| formula | case | theory | remark | s-orbital spin population in the atom's PAW sphere [electrons] | p-orbital spin population in the atom's PAW sphere [electrons] | d spin density integrated over the atom's PAW sphere [electrons] |
|---|---|---|---|---|---|---|
| amorphous InGaZnO4 (cooled at 270 K/ps) | Zn atom (neighbours O at 1.94, 1.95, 2.05, 2.18 and 2.36 Å; nearest metal Zn at 2.74 Å; 4.52 Å from the defect) at interstitial H (charge 0; as H on metal; nearest metals Zn at 1.7 Å, Zn at 1.7 Å, Zn at 2.6 Å, Zn at 2.7 Å and Zn at 3.0 Å) | r2SCAN meta-GGA | a learned potential made the glass; this form is never the stable one in HSE06 | -0.003 | 0.003 | 0.017 |